r2SCAN+rVV10 predicts that C2H4CdCl2N4 (P21/c, monoclinic) has a C44 of 14.8 GPa, a C55 of 16.8 GPa, a C66 of 10.2 GPa, a C15 of -4.9 GPa, a C25 of -7.2 GPa and a C35 of -24.3 GPa.